| crystal | symmetry | case | theory | remark | specific surface energy [J/m2] |
|---|---|---|---|---|---|
| tetragonal MoGaAs(100) surface | I4mm | 6.6 Å thick film | GGA-PBEsol | - | 2.07 |
| orthorhombic ZnSiN2 | Pna21 | (100) surface, 13.1 Å film | PET-MAD-S 1.6 (machine-learned potential) | - | 2.08 |
| tetragonal ordered Sc0.5In0.5N(001) surface | I4_1/amd | 9.1 Å thick film | LDA | doubtful: it includes the strain energy of another functional's geometry | 1.27 |
| TaNbAsP | Imm2 | (010) surface, 8.5 Å film | r²SCAN | - | 2.70 |